First-principles data

We ran r2SCAN+rVV10 on K3LiS8U3 [R-3m] and found that its ab-plane hole mass is 4.9 m₀. We ran r2SCAN+U on KMnMo2O8 [P-1] and found that its m*_h (2° off [1−10]) is 2.0 m₀ and its m*_h (15° off [01−1]) is 15 m₀.